Within r2SCAN meta-GGA, B on Si's site next to C on Si's site in 3C-SiC [F-43m] (3C polytype, charge 0, Cs symmetry, local vibrational mode: the highest of 6, mostly of atoms other than the defect's C and B, in a phonon gap) is found to have a normalised kinetic energy distribution (KED) weight of the C atom contributing more to the mode out of 2 nearby of 0.11, an E_kin(atom)/E_kin(mode) for C at 1.68 Å from the defect's C (higher ratio of 2 such atoms) of 0.09, a fractional contribution of a nearby carbon atom to the kinetic energy of the mode (lesser of 2 such contributions) of 0.08, a fraction of the mode's kinetic energy on one C atom 1.58 Å from the defect C atom of 0.07, a mode KE fraction on a C neighbor at 1.68 Å from the defect C (lower value of 2 such neighbors) of 0.06 and a maximum kinetic energy distribution (KED) fraction among the 3 carbon atoms 1.65 Å from the defect's boron of 0.06.

A pair made of Se incorporated on the P sublattice and a P-on-In antisite defect (Se_P–P_In) in zinc-blende InP (charge +1, C3v symmetry, local vibrational mode: the 3rd highest of 5, mostly of atoms other than the defect's P, 2-fold degenerate, in a phonon gap) was studied in r2SCAN meta-GGA, where its mode kinetic energy fraction on the 4th-largest contributor of 4 nearby P atoms equals 0.03.

A pair made of Be in an interstitial position and P incorporated on the N sublattice (Beᵢ–P_N) in wurtzite GaN [P6₃mc] (charge +2, Cs symmetry, local vibrational mode: the 2nd highest of 6) was studied in r2SCAN meta-GGA (remark: may lie within the host's longitudinal optical band), where its proportion of the vibrational mode's kinetic energy localised on the beryllium of the defect equals 0.49, its proportion of the vibrational mode's kinetic energy carried by an N neighbour 1.70 Å away from the Be of the defect (greater share of 2 such neighbours) equals 0.12, its fractional contribution to the mode's kinetic energy from the smaller contributor of 2 nitrogen atoms 1.70 Å from the defect's beryllium equals 0.07 and its angle between the c axis and the displacement of the defect Be atom equals 89 deg.